Simulation summary

Within r²SCAN, GdTaRu4Si3 (space group P4/nmm) is found to have a largest atomic moment of 7.07 μB, a magnetisation of 0.00 T and a size of the spin polarisation at Fermi level of 0.0 %.
GdSnGe (space group Cmcm) was studied in r²SCAN, where its volume equals 24 Å³/atom.
CsV3Sn4Sb (space group P6/mmm) was studied in r²SCAN, where its density equals 5.77 g/cm³, its energy above competing phases equals 66 meV/atom, its cohesive energy equals 3.55 eV/atom and its states at Fermi level equals 0.48 per eV per atom.
Within GGA-PBE, Ag2MoS4 (space group I-42m) is found to have a volume of 29 Å³/atom.